Computed values

Cu4 Ga3 O8 Sc1 (space group P2/m), cadmium replacing gallium (site 3 of 3), 1 in every 6 substituted by DFT (PBEsol) => substitution energy 2.92 eV
Al2 Ir1 Rh1 (110) surface (space group Fm-3m), 10.5 Å thick layer by DFT (r2SCAN) => mean nearest-neighbour (NN) spacing 2.535 angstrom, height difference between the highest and lowest nuclei in the film 8.617 angstrom, shortest interatomic contact 2.485 angstrom
Ga2 Sc2 Zr1, (101) film, thickness: approx. 12 Å, indexing: ordered cell, substitution: In for outermost Ga by DFT (PBEsol) => mean nearest-neighbour (NN) spacing 2.758 angstrom, thickness d from the bottommost to the topmost atom 11.68 angstrom, distance from a substituted site to the nearest host atom in the film 2.700 angstrom
rutile GeO2 (space group P42/mnm), (100) surface, 6.6 Å film by rigid-ion Morse (force field) => surface energy per unit area 2.10 J/m2
Br5 Pb2 Rb1 (space group Fmmm), indium replacing lead, 1 in every 8 substituted by DFT (PBEsol) => net spin magnetisation per cell 1 μ_B, maximum spin magnetic moment on a single atom 0.323 μ_B
Hf2PSe2 (space group R-3m), Mo substituting for Hf, 1 in 14 by r2SCAN+D3(BJ) => density of states N(E) averaged over approximately E_F ± 0.4 eV 0.255 states/eV per atom
delafossite silver indium oxide (space group R-3m), bismuth replacing silver, 1 in every 7 substituted by MS0 (remark: doubtful: differences from other cells or methods may come from unequal k-meshes, smearings or other settings) => maximum spin magnetic moment on a single atom 0.501 μ_B
Ca1 In1 La2 O1 (space group P4/mmm), neutral indium on the lanthanum site, 30-atom supercell, elemental reference states by r2SCAN+D3(BJ) => defect formation energy 1.61 eV
BaZrIr (space group P4/nmm), neutral Zr interstitial, 24-atom cell, from the pure elements by DFT (PBEsol) => defect formation energy 2.36 eV
AgInS2 (silver indium sulfide) (space group Pmn21), (100) surface plane, 8.2 Å thick layer by DFT (PBEsol) => E_vac − E_CBM 4.64 eV
AgCuF3 (space group Pnma) by PBEsol+DMFT (remark: doubtful: the cells may differ in a second way, such as a distortion that only some of them made, so their differences needn't come from the stated change) => calculated E_g 2.69 eV
Au3 Cu1 (10-11) surface (space group P63/mmc), 10.1 Å thick layer by hybrid DFT (HSE06) => calculated E_g 0.00 eV [observed: bulk Au3 Cu1 (ordered L1_2, Pm-3m): band gap = 0 eV (metallic, no gap)]
cubic trivanadium silicide, magnesium replacing silicon, 1 in every 8 substituted by DFT (r2SCAN) => cell length a 4.709 angstrom, mean distance between the dopant and its 12 nearest neighbours 2.732 angstrom, atomic volume change ΔΩ/Ω_0 1.720 %
Ca1 Co1 Ge2 Ni1 (space group I-4m2), neutral germanium vacancy, simulation box of 25 atoms by PBEsol+DMFT => largest long-lived d-shell local moment in the paramagnetic state 0.883 μ_B, largest instantaneous d-shell magnetic moment 1.580 μ_B
Ca6 O8 Ti1 (space group Fm-3m) by hybrid DFT (HSE06) => enthalpy of formation -3.13 eV atom⁻¹
monoclinic niobium ditelluride, cadmium replacing niobium (site 2 of 2), 1 in every 9 substituted by HSE12s => density of states N(E) averaged over approximately E_F ± 0.4 eV 0.385 states/eV per atom
ScTiP (space group P4/nmm), (101) surface, 13.1 Å film by hybrid DFT (HSE06) => calculated E_g 0.00 eV
Ag3 Te2 (001) surface (space group P-421m), 20.5 Å thick layer by HSE12 (remark: doubtful: it includes the strain energy of another functional's geometry) => surface energy per unit area 0.21 J/m2
Hf4SiP (space group P4/mcc), (101) surface, 10.1 Å film by DFT (r2SCAN) => surface energy per unit area 2.21 J/m2
Ga1 In1 Se1 Te1, sheet by DFT (r2SCAN) => cell length a 4.065 angstrom, thickness d from the bottommost to the topmost atom 5.154 angstrom
Rh1 Sn1 Ta4 (space group I422) by HSEsol+SOC => density of states N(E) averaged over approximately E_F ± 0.4 eV 0.627 states/eV per atom
rock-salt NbC (space group Fm-3m), Br substituting for C, 1 in 16 by DFT (r2SCAN) => substitution energy 3.27 eV
LaScO3 (space group P21/m), (001) surface, 6.4 Å film by DFT (PBEsol) => ionization potential (IP) 5.24 eV
HfPt2S6 (space group R-3), Bi substituting for Hf, 1 in 4 by r2SCAN+D3(BJ) (remark: doubtful: the moment doesn't fit the electron count, so bands are partly filled on this k-mesh) => net spin magnetisation per cell 0.756 μ_B, maximum spin magnetic moment on a single atom 0.079 μ_B
H4 Ra4 S1 Te1 (space group Cmmm) by PET-MAD-S 1.6 (machine-learned potential) => enthalpy of formation -1.05 eV atom⁻¹
ordered Zr0.5Hf0.5Pd (space group Cmmm) by DFT (r2SCAN) => volumetric mass density 10.87 g/cm³, mean nearest-neighbour (NN) spacing 2.834 angstrom, average distance from Hf to its 8 nearest neighbors 2.777 angstrom
Au6 Hf2 Ru1 (001) surface (space group C2/m), 18.5 Å thick layer by DFT (LDA) => density of states N(E) averaged over approximately E_F ± 0.2 eV 0.357 states/eV per atom
C3NH5Br (space group P-1), sheet, number of layers: 2 by DFT (r2SCAN) => E_vac − E_CBM 2.93 eV
Co2 Si2 U1 (space group Fmmm), neutral uranium vacancy, 30-atom supercell, elemental reference states by PET-OMat-S (machine-learned potential) => defect formation energy 3.05 eV
K2MgH4 (space group I4/mmm), (001) surface, 13.4 Å film by DFT (PBEsol) => calculated E_g 2.95 eV
Ag1 Cu8 Pt3 (space group Pmmm), palladium replacing platinum (next to 12 Cu), 1 in every 12 substituted by r2SCAN+rVV10 => density of states N(E) averaged over approximately E_F ± 0.4 eV 0.406 states/eV per atom
Nb1 O8 Ti1 V2 (space group Pm), sulfur replacing oxygen (site 4 of 8), 1 in every 16 substituted by PBEsol+DMFT => largest long-lived d-shell local moment in the paramagnetic state 1.512 μ_B, largest instantaneous d-shell magnetic moment 2.009 μ_B